Calculated properties

* tetragonal Ni4PtCo4 (I4/mmm, No. 139): PBEsol+DMFT highest long-lived on-site d-electron moment in the paramagnetic (PM) phase 1.095 Bohr magnetons, instantaneous d-shell moment (maximum over sites) 1.708 Bohr magnetons, quasiparticle mass enhancement 2.542
* cubic Tl2PdCl6 (Fm-3m, No. 225): MACE-MPA-0 (machine-learned potential) (remark: without LO-TO splitting) highest phonon wavenumber at q = 0 (without LO–TO splitting) 309 1/cm
* RhSn2 (Fm-3m), (311) surface, 11.4 Å film: HSE12s calculated energy gap 0.0 eV; vs experiment: bulk RhSn2 (C16, I4/mcm): band gap = 0 eV (a metal, no gap)
* trigonal SnGa2Co2 (P-3m1, No. 164): DFT-r2SCAN E_f 0.0 eV per atom
* monoclinic Al4CuCo2Ru (C2/m, No. 12), iridium substitutional on cobalt (Ir_Co), substitution level 1/8: DFT-PBEsol substitution energy -0.5 eV
* ScHfN2 (R-3m), neutral Hf vacancy, 28-atom cell: DFT-PBEsol N(E) within ~0.4 eV of EF 0.155 states/eV per atom
* monoclinic Zn2SrK2S4 (C2/m, No. 12): PET-OMat-S (machine-learned potential) E_f -1.2 eV per atom
* orthorhombic Au5Ta (Amm2, No. 38), (010) facet, film 4.2 angstroms in thickness: HSEsol WF 4.9 eV